crystal & symmetry & method & distance to the next valence band [eV] \\
\hline
monoclinic Sc$_2$HoCs$_3$Te$_6$ & C2/m, No. 12 & r2SCAN+rVV10 & 0.00 \\
tetragonal Ba$_5$Sb$_3$F & I4/mcm, No. 140 & r2SCAN+rVV10 & 0.00 \\
Ba3Al2HfO8 & P-3m1 & r2SCAN meta-GGA & 0.00 \\
monoclinic C$_{14}$H$_{16}$N$_2$OS & P2$_1$, No. 4 & r2SCAN+rVV10 & 0.01 \\
orthorhombic InCs$_3$I$_4$ & Cmmm, No. 65 & r2SCAN+rVV10 & 0.80 \\
monoclinic CdN$_2$H$_6$Br$_2$ & C2/m, No. 12 & r2SCAN+rVV10 & 0.04 \\
AuInS2 & P2/c & r2SCAN meta-GGA & 0.98 \\
trigonal HfAgCsCl$_6$ & P-31c, No. 163 & r2SCAN+rVV10 & 0.00 \\
Ba3Al2ZrO8 & P-3m1 & r2SCAN meta-GGA & 0.00 \\
Ra2Sr2Sb2O & I4/mmm & r2SCAN+rVV10 & 0.00 \\
ZnV2O6 & Pbcn & r2SCAN meta-GGA & 0.00 \\
monoclinic SrLiSbS$_3$ & P2$_1$/c, No. 14 & r2SCAN meta-GGA & 0.07 \\
trigonal Cd$_2$GeBr$_6$ & P-31m, No. 162 & r2SCAN+rVV10 & 1.03 \\
triclinic C$_{18}$H$_{18}$BNO & P-1, No. 2 & r2SCAN+rVV10 & 0.04 \\
monoclinic CuLaTe$_2$ & P2/m, No. 10 & r2SCAN+rVV10 & 0.00 \\
tetragonal HfTl$_2$Br$_5$Cl & I4mm, No. 107 & r2SCAN+rVV10 & 0.00 \\
monoclinic Ca$_3$Tl$_2$Br$_8$ & C2/m, No. 12 & r2SCAN+rVV10 & 0.08 \\
monoclinic HgCs$_2$IBr$_3$ & P2$_1$/m, No. 11 & r2SCAN+rVV10 & 0.00 \\
BiCuTe2 & Pnma & r2SCAN+rVV10 & 0.00 \\
NaC2O3N2H3 & P21/m & r2SCAN meta-GGA & 0.42 \\
monoclinic GeWO$_4$ & C2/c, No. 15 & r2SCAN+U & 0.75 \\
triclinic RbSiSe$_3$ & P-1, No. 2 & r2SCAN+rVV10 & 0.11 \\
trigonal Rb$_2$SeO$_3$ & P321, No. 150 & r2SCAN meta-GGA & 0.02 \\
trigonal Au$_3$CsS$_2$ & P-3m1, No. 164 & r2SCAN+rVV10 & 0.00 \\